DFT results

compound & case & method & result \\
\hline
exchange reaction YCl$_3$(g) + Al(C$_2$H$_5$)$_3$(g) → Y(C$_2$H$_5$)Cl$_2$(g) + Al(C$_2$H$_5$)$_2$Cl(g) & - & ωB97X-D3(BJ) & Y-Cl distance (reacting bond in the first reactant) 2.43 Å; Y-Cl Mayer bond order (reacting bond in the first reactant) 1.02; Hirshfeld charge on the Y in the first reactant 0.87 e; Al-C distance (reacting bond in the second reactant) 1.96 Å; Al-C Mayer bond order (reacting bond in the second reactant) 1.03; Hirshfeld charge on the Al in the second reactant 0.57 e \\
gaseous YCl2(NMe2)⁻ & doublet, anion of: dichloro(dimethylamido)yttrium & ωB97X-D3(BJ) & Y-Cl distance (center to ligand) 2.529 Å; Y-N distance 2.147 Å; Cl-Y-Cl angle 117 degrees; smallest Cl-Y-N angle 108 degrees; largest Cl-Y-N angle 109 degrees \\